| Formula | Symmetry | Case | Theory | Result |
|---|---|---|---|---|
| Cs2SnI4 | I4/mmm | - | an independent-particle absorption spectrum (r2SCAN+rVV10, shifted to HSE06's gap) | Δn at 589 nm 0.357; n at 589 nm 2.42; theoretical absorption onset relative to the band gap 0.00 eV |
| γ-stannous fluoride | - | - | an independent-particle absorption spectrum (r2SCAN, shifted to HSE06's gap) | Δn at 589 nm 0.035; n at 589 nm 1.86; theoretical absorption onset relative to the band gap 0.70 eV |
| CsBrCl4 | C2/m | - | an independent-particle absorption spectrum (r2SCAN+rVV10, shifted to HSE06's gap) | Δn at 589 nm 0.784; n at 589 nm 2.04; theoretical absorption onset relative to the band gap 0.34 eV |
| lithium niobium sulfide Li3NbS4 | No. 215 | - | an independent-particle absorption spectrum (r2SCAN, shifted to HSE06's gap) | Δn at 589 nm 0.000; n at 589 nm 2.03; theoretical absorption onset relative to the band gap 0.34 eV |
| LiSr2ReO6 | I4/m | - | an independent-particle absorption spectrum (r2SCAN, shifted to HSE06's gap) | Δn at 589 nm 0.006; n at 589 nm 2.34; theoretical absorption onset relative to the band gap 0.35 eV |
| cesium cadmium scandium selenide CsCdScSe3 | No. 63 | - | an independent-particle absorption spectrum (r2SCAN, shifted to HSE06's gap) | Δn at 589 nm 0.272; n at 589 nm 2.56; theoretical absorption onset relative to the band gap 0.07 eV |
| GeSbAs | No. 62 | gap: own, wavelength: 589, thickness: 500 | DFT (r2SCAN) | Δn at 589 nm 1.035 |
| rubidium mercury tin fluoride Rb2Hg3Sn2F12 | No. 148 | - | an independent-particle absorption spectrum (r2SCAN+rVV10, shifted to HSE06's gap) | Δn at 589 nm 0.620; n at 589 nm 1.91; theoretical absorption onset relative to the band gap 0.00 eV |
| hexagonal yttrium fluorosulfide | - | - | an independent-particle absorption spectrum (r2SCAN, shifted to HSE06's gap) | Δn at 589 nm 0.082; n at 589 nm 2.16; theoretical absorption onset relative to the band gap 0.79 eV |
| potassium tritelluride | No. 71 | gap: HSE06, wavelength: 589, thickness: 500 | r2SCAN with independent particles and HSE06's gap, at 589 nm | Δn at 589 nm 7.915 |
| Ag3AuTe2 | I4132 | - | an independent-particle absorption spectrum (r2SCAN+rVV10, shifted to HSE06's gap) | Δn at 589 nm 0.000 |
| K2ZrSe3 | C2/m | - | an independent-particle absorption spectrum (r2SCAN, shifted to HSE06's gap) | Δn at 589 nm 0.116; n at 589 nm 2.27; theoretical absorption onset relative to the band gap 0.02 eV |